Calculated properties

Q: What does r²SCAN+D4 give for PtCOCl2 (space group P42/m)?
A: The computed least direct gap is 1.89 eV.

Task: estimate the r²SCAN+U result for tetragonal LiCo₂O₄ (space group #141).
Answer: formation energy -1.40 eV per atom